When Pt4Mg2B (space group Cmmm) (-1% equibiaxial strain in (001)) is calculated with r²SCAN+SOC, the density of states within about 0.2 eV of the Fermi level is 0.286 states/eV per atom. When HgLa3O (space group Pm-3m) is calculated with WC, the density of states within about 0.2 eV of the Fermi level is 0.677 states/eV per atom. When Ga5InAg (space group P4/mmm) is calculated with r²SCAN+SOC, the density of states within about 0.2 eV of the Fermi level is 0.371 states/eV per atom. We ran r²SCAN on Fe4Co4Mn (space group I4/mmm) (remark: doubtful: it relaxed to a cell whose proportions differ from the given one's by over 8%) and found that its density of states within about 0.2 eV of the Fermi level is 0.588 states/eV per atom, its spin polarisation near the Fermi level is -56.24 %, its elastic constant C11 is 393.5 GPa, its elastic constant C12 is 46.12 GPa, its elastic constant C13 is 120.3 GPa and its elastic constant C33 is 259.7 GPa. When CrV8 (space group I4/mmm) is calculated with HSEsol, the density of states within about 0.2 eV of the Fermi level is 1.153 states/eV per atom. When KNbSe3 (space group Pm-3m) is calculated with vdW-DF3-opt2, the density of states within about 0.2 eV of the Fermi level is 0.498 states/eV per atom. We ran HSE06 on Al4CuGdGe2 (space group R-3m) (at the lattice parameters of GdAuAl4Ge2) and found that its density of states within about 0.2 eV of the Fermi level is 0.149 states/eV per atom, its spin polarisation near the Fermi level is 6.46 % and its largest spin moment on one atom is 7.120 μB. We ran r²SCAN on PdCo2Sn4 (space group C2/m) (+1.6% biaxial strain in the (100) plane, other dimensions held) and found that its density of states within about 0.2 eV of the Fermi level is 0.618 states/eV per atom, its energy relative to the unstrained cell is 7.889 meV/atom and its mean in-plane stress, positive in tension is 4.046 GPa. We ran PBEsol on Cr2Hf3C4N (space group R3m) (remark: doubtful) and found that its density of states within about 0.2 eV of the Fermi level is 0.338 states/eV per atom, its spin polarisation near the Fermi level is -37.34 % and its largest spin moment on one atom is 1.661 μB. We ran r²SCAN on MoSc2S (space group R-3m) and found that its density of states within about 0.2 eV of the Fermi level is 0.683 states/eV per atom, its mean Fermi velocity is 2.770 10⁵ m/s, its spin polarisation near the Fermi level is -5.10 % and its largest spin moment on one atom is 0.810 μB. When SnNiCu2 (space group P4/mmm) (-4.5% [110] uniaxial strain) is calculated with PBEsol, the density of states within about 0.2 eV of the Fermi level is 0.410 states/eV per atom, the mean Fermi velocity is 7.402 10⁵ m/s, the energy relative to the unstrained cell is 18.31 meV/atom and the uniaxial stress, positive in tension is -11.11 GPa. When TaNb3Pt2Si4 (space group Cm) is calculated with HSE06, the density of states within about 0.2 eV of the Fermi level is 0.261 states/eV per atom.